Computed values

With r²SCAN, we obtain for cleavage fracture on a (111) plane decorated with Mn_Cu substitutional defects in copper (space group Fm-3m) (18.09 Mn per nm² or 1 per primitive cell of the plane, neutral cell, cut between atomic planes 2.06 Å apart) a cleavage stress σ at an opening of 0.25 Å (unrelaxed) of 19.4 GPa, a cleavage stress σ at an opening of 0.45 Å (unrelaxed) of 23.7 GPa, a cleavage stress σ at an opening of 0.5 Å (unrelaxed) of 23.8 GPa, a cleavage stress σ at an opening of 0.65 Å (unrelaxed) of 23.0 GPa, a cleavage stress σ at an opening of 0.9 Å (unrelaxed) of 19.5 GPa and a cleavage stress σ at an opening of 1.4 Å (unrelaxed) of 11.7 GPa.